Calculated properties

[DFT-PBEsol] ordered PbGeSeTe0.5S0.5 (space group P4/mmm, #123), in the Pb2Sn2Se2TeS lattice: mean distance to the nearest neighbour = 2.946 Å, mean distance from the Ge site to its 6 nearest neighbours = 3.035 Å
[DFT-r2SCAN] MoVS4, free-standing 2D crystal, uniaxial strain of +2% in the sheet plane, transverse to the shortest primitive vector, no Poisson relaxation: work function = 6.15 eV
[DFT-PBE] Ti (space group Im-3m) (remark: doubtful: the cell is unstable against strain in DFT): elastic constant C11 = 92.04 GPa, elastic constant C12 = 113.7 GPa, elastic constant C44 = 40.94 GPa
[DFT-PBE] Mn6FeNi7 (space group P4/mmm, #123): volume = 12.3 Å³/atom
[DFT-PBE] hexagonal La2O3 (space group P-3m1) (remark: doubtful): hole mass (harmonic mean over directions) = 2.059 m_e
[DFT-PBEsol] V2SSe3, sheet: mean distance to the nearest neighbour = 2.398 Å, height between the outermost atoms = 3.248 Å, lattice constant a = 3.234 Å, lattice constant b = 5.600 Å, mean distance from the V site to its 6 nearest neighbours = 2.437 Å
[DFT-PBEsol] CoNi2B3 (space group Amm2), +3% biaxial strain in the (001) plane: density of states within about 0.4 eV of the Fermi level = 0.425 states/eV per atom
[HSE06@PBE] ordered Ba0.5Sr0.5ZrO3 (space group Pmm2, #25): calculated smallest direct gap = 5.484 eV
[DFT (LDA)] Cd2AsBr (space group R-3m): volume = 23.6 Å³/atom
[PET-MAD-S 1.6 (machine-learned potential)] ordered In0.2Ga0.8As0.2Sb0.8 (space group R3m, #160), (11-20)-plane biaxial strain: +0.5%: energy relative to the unstrained cell = 0.425 meV/atom, mean in-plane stress, positive in tension = 0.489 GPa
[DFT (LDA)] ReMoS2Se2 (space group P3m1, #156): volume = 17.8 Å³/atom
[HSE03] Cd2Re2O7 (space group Fd-3m, #227): calculated band gap = 0.00 eV; vs lab value: band gap = 0 eV (pyrochlore, a metal, no gap)
[DFT-PBEsol] ScGa2AlO6 (space group R3, #146): lattice constant a = 5.042 Å, lattice constant c = 13.41 Å, density = 5.187 g/cm³, mean distance to the nearest neighbour = 1.924 Å, shortest distance from Ga to its first shell of neighbours = 1.923 Å, longest distance from Ga to its first shell of neighbours = 2.095 Å
[PET-MAD-S 1.6 (machine-learned potential)] ordered Ta0.25Nb0.75C (space group Pmm2, #25): volume = 11.6 Å³/atom
[revPBE] MnPt2CoB2 (space group Cm, #8), (001)-plane biaxial strain: +3.6%: net magnetic moment = 0.74 μB/atom
[DFT-HSE06] ordered Ge0.5Sn0.5I2, free-standing 2D crystal: ionization energy = 6.31 eV
[vdW-DF-C09] WReS2Se2 (space group P3m1, #156): density of states within about 0.2 eV of the Fermi level = 0.500 states/eV per atom
[DFT-r2SCAN] TiSiO4 (space group P21/c): mean distance from the Ti site to its 6 nearest neighbours = 1.946 Å
[PBE+D3(BJ)] Ta2Mo2O11 (space group R-3m), at 8 GPa: density = 6.133 g/cm³, mean distance to the nearest neighbour = 1.799 Å, shortest distance from O to its first shell of neighbours = 1.700 Å, longest distance from O to its first shell of neighbours = 1.897 Å, change in volume = -16.11 %
[WC] SrCu2Al2O6 (space group I4/mcm, #140) (remark: doubtful: the gap is so narrow that the bands may be crossed or inverted): calculated band gap = 0.03 eV
[DFT-PBEsol] α-nickel(II) sulfide, (0001)-plane biaxial strain: +2%: lattice constant a = 3.474 Å, lattice constant c = 4.987 Å, density = 5.783 g/cm³, mean distance to the nearest neighbour = 2.362 Å, shortest distance from S to its first shell of neighbours = 2.362 Å, longest distance from S to its first shell of neighbours = 2.362 Å; vs lab value: unstrained NiS (NiAs type, P63/mmc): density = 5.5 g/cm³; unstrained NiS (high-temperature form, NiAs type, P63/mmc): a = 3.44 Å
[DFT-r2SCAN] TaAsO (space group P21/c): density of states within about 0.4 eV of the Fermi level = 0.338 states/eV per atom
[BLYP] La2PdZn (space group P4/mmm, #123): density of states within about 0.2 eV of the Fermi level = 1.057 states/eV per atom, mean Fermi velocity = 3.553 10⁵ m/s
[DFT-PBE] HfSi2N4 (space group I-42d, #122) (remark: doubtful): calculated band gap = 2.96 eV